Relaxed structures from a DFT study of Rh(EtCp)(cod) adsorbed on Rh(211) precovered with 7.9 NH per nm²

They can include metastable forms and reference structures, such as a clean host or a free molecule. Learned potentials proposed many of the starting structures, and made any amorphous part.

A slab (C15H35N14Rh121), relaxed in rev-vdW-DF2 with the first 60 atoms held:
185
Lattice="13.4753 0 0 -2.6951 13.2031 0 0 0 30" pbc="T T F"
Rh 6.738 0 6
Rh -0.27 1.32 6
Rh 6.199 2.641 6
Rh -0.808 3.961 6
Rh 5.66 5.281 6
Rh -1.347 6.601 6
Rh 5.121 7.922 6
Rh -1.887 9.242 6
Rh 4.582 10.562 6
Rh -2.426 11.883 6
Rh 2.156 0.44 6.778
Rh 8.624 1.76 6.778
Rh 1.617 3.081 6.778
Rh 8.085 4.401 6.778
Rh 1.078 5.721 6.778
Rh 7.546 7.042 6.778
Rh 0.539 8.362 6.778
Rh 7.007 9.682 6.778
Rh 0 11.002 6.778
Rh 6.468 12.323 6.778
Rh 11.05 0.88 7.556
Rh 4.043 2.2 7.556
Rh 10.511 3.521 7.556
Rh 3.504 4.841 7.556
Rh 9.972 6.161 7.556
Rh 2.965 7.482 7.556
Rh 9.433 8.802 7.556
Rh 2.426 10.122 7.556
Rh 8.894 11.443 7.556
Rh 1.887 12.763 7.556
Rh 0 0 8.334
Rh 6.468 1.32 8.334
Rh -0.539 2.641 8.334
Rh 5.929 3.961 8.334
Rh -1.078 5.281 8.334
Rh 5.39 6.601 8.334
Rh -1.617 7.922 8.334
Rh 4.851 9.242 8.334
Rh -2.156 10.562 8.334
Rh 4.312 11.883 8.334
Rh 8.894 0.44 9.112
Rh 1.887 1.76 9.112
Rh 8.355 3.081 9.112
Rh 1.347 4.401 9.112
Rh 7.816 5.721 9.112
Rh 0.808 7.042 9.112
Rh 7.277 8.362 9.112
Rh 0.27 9.682 9.112
Rh 6.738 11.002 9.112
Rh -0.269 12.323 9.112
Rh 4.312 0.88 9.89
Rh 10.78 2.2 9.89
Rh 3.773 3.521 9.89
Rh 10.241 4.841 9.89
Rh 3.234 6.161 9.89
Rh 9.702 7.482 9.89
Rh 2.695 8.802 9.89
Rh 9.163 10.122 9.89
Rh 2.156 11.443 9.89
Rh 8.624 12.763 9.89
Rh 13.204 1.319 10.607
Rh 12.646 3.961 10.649
Rh -1.342 6.616 10.642
Rh 5.124 7.911 10.641
Rh 6.183 2.633 10.67
Rh 5.648 5.27 10.687
Rh -1.886 9.251 10.676
Rh 4.577 10.543 10.682
Rh 11.039 11.872 10.676
Rh 4.027 13.186 10.7
Rh 2.135 0.441 11.404
Rh 8.598 1.752 11.428
Rh 1.597 3.092 11.383
Rh 8.066 4.4 11.446
Rh 1.048 5.735 11.415
Rh 7.546 7.038 11.425
Rh 0.545 8.377 11.41
Rh 7.002 9.676 11.442
Rh -0.022 11.003 11.421
Rh 6.438 12.304 11.455
Rh 2.949 7.468 12.139
Rh 11.018 0.883 12.153
Rh 4.002 2.207 12.157
Rh 10.529 3.562 12.178
Rh 3.449 4.846 12.178
Rh 10.011 6.171 12.182
Rh 9.487 8.786 12.182
Rh 2.376 10.11 12.19
Rh 8.922 11.439 12.176
Rh 1.836 12.76 12.16
Rh 13.457 0.028 12.972
Rh -0.542 2.653 12.981
Rh -1.591 7.93 13.003
Rh 4.88 9.142 12.986
Rh 6.346 1.336 13.116
Rh 5.885 3.895 13.108
Rh -1.067 5.295 13.051
Rh 5.396 6.566 13.104
Rh 4.27 11.723 13.148
Rh -2.148 10.612 13.224
Rh 1.827 1.819 13.684
Rh 8.454 3.132 13.743
Rh 1.305 4.427 13.657
Rh -0.282 12.397 13.706
Rh 0.706 7.049 13.787
Rh 0.164 9.64 13.813
Rh 8.089 5.685 13.937
Rh 7.36 8.29 13.854
Rh 6.739 10.975 13.879
Rh 8.886 0.461 14.01
N 7.044 0.032 14.388
N 6.236 5.32 14.392
N 12.658 1.186 14.541
Rh 10.877 2.208 14.54
Rh 9.146 10.115 14.486
N 5.595 2.519 14.632
Rh 3.646 3.6 14.646
Rh 10.454 4.787 14.595
Rh 3.164 6.203 14.62
N 4.628 7.753 14.588
Rh 2.765 8.864 14.564
Rh 1.992 11.442 14.613
Rh 8.741 12.784 14.567
Rh 9.955 7.601 14.653
Rh 4.123 1.039 14.827
N 3.745 10.583 14.82
N 9.041 2.016 15.246
N 7.334 9.69 15.246
N 8.152 7.096 15.286
N 6.958 12.364 15.271
H 3.971 13.147 15.346
H -0.192 1.296 15.352
H 6.209 2.663 15.446
H 5.859 5.302 15.352
N 1.758 7.379 15.397
H 5.201 7.899 15.431
N 2.582 2.153 15.482
C -1.911 10.69 15.457
N 0.657 12.545 15.473
H 4.445 10.661 15.569
H -1.686 11.753 15.604
Rh -1.332 6.522 15.705
C -0.833 9.693 15.708
H -0.392 3.18 15.851
N 3.597 4.955 16.132
H 0.963 5.063 16.061
C 10.326 10.231 16.138
H 8.774 2.006 16.24
H 7.741 7.075 16.233
H 7.045 9.604 16.231
H 0.06 10.074 16.23
H 6.683 12.247 16.256
H 2.165 2.171 16.424
H 1.417 7.42 16.359
C -1.482 8.525 16.416
C 10.53 8.788 16.403
H 0.161 12.417 16.365
H 4.535 5.125 16.559
C 10.498 4.452 16.693
C 0.038 5.057 16.652
C -0.515 3.668 16.83
H 9.459 4.08 16.808
H 9.708 6.384 16.92
H 9.566 12.112 16.87
H 11.211 2.436 17.022
C 10.642 5.856 17.129
H 9.927 8.375 17.221
C 11.501 3.474 17.279
C 9.773 11.094 17.262
H -1.061 8.394 17.426
H 0.15 3.13 17.541
C -0.133 6.109 17.559
H 0.654 6.866 17.631
H 8.802 10.687 17.597
H -1.775 11.612 18.156
H 11.429 3.531 18.384
C 10.731 11.185 18.458
C 11.054 6.184 18.565
H 10.815 7.244 18.748
C -0.933 5.967 18.838
H 10.927 10.19 18.888
H -0.746 4.97 19.269
H 10.423 5.605 19.269
H 10.313 11.822 19.251
H -0.572 6.693 19.583
